Computed values

Compound, Space group, System, Functional, Result
In6GaAs7, R3m, -, r2SCAN meta-GGA, lattice constant a 4.279 Å; lattice constant c 73.35 Å
In4Se3S2, C2/m, "Sb substituting for Se (5-fold site), 11.1% Sb", HISS, density of states within about 0.4 eV of the Fermi level 0.182 states/eV per atom